At the HSE06 ΔSCF on r2SCAN geometries level, a metal with a share of the trapped electrons at an O vacancy holding one H (charge -1; with two electrons trapped on metals) in a-InGaZnO (In:Ga:Zn = 1:3:2) (remark: not checked against measurements; a learned potential made the glass; some sites may ionize in a larger cell; some sites include a lasting rearrangement of the glass; most sites are probably less stable than at charge +1) shows an In 3d binding energy shift scatter (1σ, 13 sites where the selected atom is In) of 0.31 eV and a Zn 2p binding energy shift scatter (1σ, 11 sites where the selected atom is Zn) of 0.47 eV. At the HSE06 ΔSCF on r2SCAN geometries level, a metal with a share of the trapped electrons at interstitial H (charge -1; with two electrons trapped on metals) in amorphous In-Zn oxide (In:Zn = 1:5) (remark: not checked against measurements; a learned potential made the glass; most sites may ionize in a larger cell; most sites include a lasting rearrangement of the glass; most sites are probably less stable than at charge +1) shows an In 3d binding energy shift scatter (1σ, 14 sites where the selected atom is In) of 0.33 eV.